Simulation summary

With r2SCAN ΔSCF, we obtain for a Ga atom (neighbours O at 1.81, 1.87, 1.87 and 1.93 Å; nearest metal Zn at 2.99 Å) in amorphous phase of In-Ga-Zn-O with 1:2:1 cation stoichiometry (defect-free quenched configuration #7) (remark: not checked against measurements; a learned potential made the glass) a core-level Ga 2p binding-energy shift (relative to its element's mean in the defect-free film) of 0.24 eV.
Calculations on the close-packed ledge of type B (triangular microfacet) on the (111) surface, Ti-terminated, of TiN (titanium nitride) (space group No. 225) (unreconstructed monolayer-high step on vicinal (332) with 13.8 Å wide terraces, second most favorable edge termination in PBEsol at the midpoint of the chemical potential range, 2-fold Ti as its least coordinated atom, N-deficient by 0.33 atoms per step repeat compared with bulk plus terraces, at the 2-fold coordinated Ti atom with a 2.53 Å bond cutoff) with PBEsol yield an outward displacement from the bulk site (normal to the vicinal surface) of -0.25 Å, a mean change in its bond lengths from the bulk of -6.0 % and a centre of its occupied d states (relative to the Fermi level) of -1.99 eV.
Calculations on an ordered monolayer of the carboxylic acid C5H10O2 (R-COOH → RCOO* + ½ H2, R = butyl) on unmodified rhodium (111) (molecular coverage 4.6 nm⁻², 2 per periodic cell) with rev-vdW-DF2 (remark: this kind of calculation missed its lab check; such changes were mostly too negative) yield a change in work function on coating of -1.66 eV.
Calculations on Fe/Zn(0001) (single adatom) with transition-state theory on RPBE with r2SCAN+rVV10's prefactor (remark: the same calculation in r2SCAN+rVV10 missed its lab check on barriers; the prefactor is assumed, and may be tenfold off) yield a rate per path of exchange with a surface atom (25 °C) of 8100 s⁻¹, a rate per path of exchange with a surface atom (100 °C) of 420000 s⁻¹, a rate per path of exchange with a surface atom (250 °C) of 3.8e+07 s⁻¹ and a rate per path of exchange with a surface atom (400 °C) of 4.6e+08 s⁻¹.
With RPBE//r2SCAN+rVV10, we obtain for the ligand transfer F* + TiCl4 → Cl* + TiFCl3, which hands Cl to a top Ca atom (originally bonded to 7 F) on CaF$_{2}$(111) surface (1.52 nm² supercell) (remark: r2SCAN+rVV10 missed its lab check on barriers; a higher saddle may lie on the way) an activation barrier (from the adsorbed state) of 1.03 eV, a transition-state energy (relative to the separated reactants) of 1.17 eV and a reverse barrier (from the adsorbed products) of 1.24 eV.
With rev-vdW-DF2, we obtain for Al(dmap) adsorbed on Al/Ni-terminated NiAl(110) precovered with 3.2 Al(CH3) per nm² (0.94 nm² cell, dmap: 1-dimethylamino-2-propoxide) a Al-N bond length within the adsorbate of 2.10 Å and a longest C-N bond length within the adsorbate of 1.50 Å.
Calculations on the band of the antisymmetric C-H stretch of CH2 bonded to C and Ru (2 modes per cell) at the reacting site after the step Ru(dmbd)(CO)3 → Ru(dmbd)(CO)2* + CO (dmbd = 2,3-dimethylbutadiene) on β-Si$_{3}$N$_{4}$(0001) with 6.0 NH$_{2}$/nm² and 6.0 NH/nm² (1.5 nm² surface cell) with r2SCAN+rVV10 (remark: such values missed their lab check in r2SCAN+rVV10; the product may have lower forms) yield a harmonic wavenumber (intensity-weighted mean) of 3181 cm-1, an anharmonic wavenumber (Morse estimate) of 3054 cm-1 and a harmonic wavenumber with D in place of H of 2366 cm-1.
Calculations on missing N atom near the interface of a HfO$_{2}$ film on GaN(0001) (6.2-Å depth in GaN relative to interface 2, (000$\bar{1}$) (N-polar) GaN face adjoining HfO$_{2}$, bonded to 4 Ga atoms) with HISS (remark: one site in one model; the same calculation in HSE06 missed its lab check) yield a transition level above valence band of GaN (+3/+1) of 1.02 eV, a transition level above valence band of GaN (+1/0) of 3.62 eV and a transition level above valence band of GaN (0/-1) of 3.61 eV.
With HSE06 ΔSCF on r2SCAN+rVV10 geometries, we obtain for a surface O atom (bonded to 4 Hf; 2.8 Å below the adsorbate-free surface's top heavy atom) beside reacted SiH(NMe2)3 (split into C4H13N2Si (on Hf and O) and C2H6N (on Hf)) on clean m-HfO$_{2}$(001) (adsorption density 0.95 nm⁻²) (remark: its lab check passed, but had no case like this; the surface is metastable, as it has a lower form; other products may be lower) a core-level O 1s binding energy (from the vacuum level of the adsorbate-free surface, calibrated to one measured line) of 536.13 eV and a core-level O 1s binding-energy shift (relative to the substrate's own line) of 0.08 eV.
Calculations on Sb-doped 2H-MoTe$_{2}$ (P63/mmc) with 2.08% of Te sites substituted (5.4×10²⁰ cm⁻³) (neutral dopants periodically arranged in the layered bulk, cell fixed to the undoped r2SCAN+rVV10 one, spin-orbit interaction omitted) with r2SCAN on r2SCAN+rVV10 geometries (remark: not checked against measurements) yield a spectral weight kept by the unfolded band (at the Fermi surface) of 55 %, a share of the band on Sb (at the Fermi surface) of 8.9 % and a share of the band on the replaced atom before doping (at the Fermi surface) of 0.6 %.
With RPBE on r2SCAN geometries, we obtain for the recoil ejection of Cl from the surface of (100) surface of molybdenum, initially bare, with 5.1 chlorine atoms added per square nanometer (topmost Cl, bonded to 2 Mo atoms of the slab, initial velocity along the outward normal, 0.79 nm² supercell, T = 0 K) (remark: the same calculation in r2SCAN missed its lab check on differences between elements' cohesive energies) a frozen-atom removal energy (to take neutral Cl far away with every atom frozen) of 4.17 eV.
Calculations on the aqueous conversion of [Mn(C6H4O2)(OH)(H2O)2]⁻ (distorted trigonal bipyramidal, sextet, ligand bound by 2 phenolic O) to [Mn(C6H4O2)(OH)(H2O)]⁻ (tetrahedral, sextet, ligand bound by 2 phenolic O) (balanced by liquid water; ligand, in any protonation state: catecholate) with LC-ωPBE-D3(BJ)/SMD//B3LYP-D4 with no outer waters (remark: not checked against measurements) yield a standard Gibbs energy change at 25 °C of -7.4 kJ/mol.
With G0W0@ωB97X-D3(BJ)//ωB97X-D3(BJ), we obtain for gaseous Cr(CO)4(NCMe) (name: (acetonitrile)tetracarbonylchromium) (remark: not checked against measurements) a binding energy of occupied level 19 (counted from the highest, with levels of like energy grouped) of 33.2 eV and a binding energy of occupied level 20 (counted from the highest, with levels of like energy grouped) of 33.9 eV.
With binary-encounter-Bethe (BEB) theory on G0W0 levels//ωB97X-D3(BJ), we obtain for gaseous BF2(NH2) (name: aminodifluoroborane) (remark: not checked against measurements) an electron-impact ionization rate coefficient (Maxwellian electrons, kT = 2 eV) of 4.1e-17 m³/s, an electron-impact ionization rate coefficient (Maxwellian electrons, kT = 3 eV) of 4.7e-16 m³/s, an electron-impact ionization rate coefficient (Maxwellian electrons, kT = 5 eV) of 4.2e-15 m³/s and an electron-impact ionization rate coefficient (Maxwellian electrons, kT = 10 eV) of 3e-14 m³/s.
With HSE06, we obtain for a nitrogen atom occupying an oxygen lattice site neighboring a nitrogen atom occupying an oxygen lattice site in rutile germania (Q = 0, S = 1, pseudo-C2h symmetry) a net spin on all the Ge atoms of -0.04 electrons, a net spin on all the N atoms of 1.80 electrons and a net spin on all the O atoms of 0.24 electrons.
Calculations on a C atom (in CH3Zn; bonded to 3 H and Zn) of reacted ZnMe2 (split into CH3Zn (on Co) and CH3 (on Co)) on Co(0001) (clean surface) (adsorption density 1.19 nm⁻²) with PBEsol ΔSCF on r2SCAN+rVV10 geometries (remark: its lab check passed, but had no case like this; other products may be lower; the hole is probably overscreened in this small cell; a charge-transfer final state, so the main line may lie higher) yield a core-level C 1s binding energy (from the Fermi level, calibrated to one measured line) of 283.14 eV.
With rev-vdW-DF2, we obtain for the reaction Al(CH3)3* → Al(CH3)2* + CH3* on Al-terminated RuAl(100) precovered with 1.9 dmbd per nm² (1.61 nm² cell, dmbd: 2,3-dimethylbutadiene) (remark: this method missed its lab check on clean surfaces' barriers) an activation barrier from the adsorbed reactant of 1.15 eV and an energy of the transition state relative to the gas-phase reactant of 0.04 eV.
Calculations on Fe on Ga's site next to Mg on Ga's site in beta-Ga2O3 (space group C2/m) (charge 0, spin 2, on the Ga site with 6 O at a mean 2.00 Å and the Ga site with 6 O at a mean 2.00 Å, about C1 symmetry, nucleus: O with 2 Ga at 1.83 to 1.84 Å and 1 Fe at 1.97 Å, 1.97 Å from the atom with the most spin) with DD-PBE0 on HSE06 geometries yield an isotropic ¹⁷O hyperfine coupling a of -24.0 MHz, an axial ¹⁷O hyperfine coupling b (A∥ = a + 2b) of -3.14 MHz, a quadrupole coupling eQVzz/h of ¹⁷O of 5.93 MHz and a net spin on the atom (in its Voronoi cell) of 0.132 electrons.
Calculations on BCl$_{3}$ on a 2×2 InP(100) surface terminated in P dimers, one H per dimer (associative (non-dissociative) adsorption at 0.72 nm⁻²) with ωB97M-V//r2SCAN+rVV10 (remark: not checked against measurements) yield an adsorption energy (negative if bound) of -1.19 eV.
With r2SCAN ΔSCF on r2SCAN+rVV10 geometries, we obtain for an N atom (in C7H11NZr; bonded to 2 C and Zr; accepting an H bond from O) of the adsorbed product of the step O-H* + O-Zr(C5H5)(NMe2)2* → (O)2Zr(C5H5)(NMe2)* + HNMe2 (earlier: ZrCp(NMe2)3 binds at O-H and loses NMe2 as HNMe2) on surface-hydroxylated (0001) α-Al$_{2}$O$_{3}$ (areal density of bridging OH = 15.3 nm⁻²) (adsorption density 0.73 nm⁻²) (remark: not checked against measurements; the product may have lower forms) a core-level N 1s binding-energy shift (relative to N bonded to 2 C and Zr in gaseous ZrCp(NMe2)3, a mean over 3 such atoms) of -1.27 eV, an initial-state part of the N 1s shift (relative to N bonded to 2 C and Zr in gaseous ZrCp(NMe2)3, a mean over 3 such atoms) of -0.72 eV and a final-state (screening) part of the N 1s shift (relative to N bonded to 2 C and Zr in gaseous ZrCp(NMe2)3, a mean over 3 such atoms) of -0.55 eV.
With ωB97X-D3(BJ), we obtain for gaseous ScCl3(PMe3)⁺ (doublet, cation of: trichloro(trimethylphosphine)scandium) a Hirshfeld charge on the Sc atom of 0.67 e, a Hirshfeld charge on each Cl atom of -0.17 e, a Hirshfeld charge on the trimethylphosphine ligand of 0.86 e, a Hirshfeld spin population on the Sc atom of 0.07, a Hirshfeld spin population on each Cl atom of 0.06 and a Hirshfeld spin population on the trimethylphosphine ligand of 0.75.
With CCSD(T)//ωB97X-D3(BJ), we obtain for the reaction Hf(GeH$_{3}$)Cl$_{3}$(g) + e⁻ → HfCl$_{3}$⁺(g) + GeH$_{3}$⁻(g) + e⁻ (remark: not checked against measurements) a thermochemical threshold energy at 0 K of 8.85 eV.
Calculations on a Ga atom (with a share of the trapped electrons; neighbours O at 1.88, 1.91 and 1.96 Å; nearest metal In at 2.65 Å; 3.05 Å from the defect) at interstitial H (charge -1; as a hydroxyl; nearest metals Ga at 2.4 Å, Zn at 2.6 Å, In at 2.8 Å, Ga at 3.0 Å and Ga at 3.1 Å) in amorphous phase of In-Ga-Zn-O with 2:3:1 cation stoichiometry with HSE06 ΔSCF on r2SCAN geometries (remark: not checked against measurements; a learned potential made the glass; metals trap two of the electrons, and in HSE06 such forms are almost never as stable as charge +1; includes a lasting rearrangement of the glass; without the cell's charged background, about 0.2 eV higher per unit of positive charge) yield a core-level Ga 2p binding-energy shift (relative to its element's mean in the defect-free film) of -0.32 eV.
With ωB97M-V//r2SCAN+rVV10, we obtain for the reaction La(CF3COO)2* + F* → La vacancy + LaF(CF3COO)2(g) at a top La atom (originally bonded to 9 F) on LaF3(0001) (1.33 nm² cell) (remark: not checked against measurements) a desorption energy of the etch product of 6.81 eV.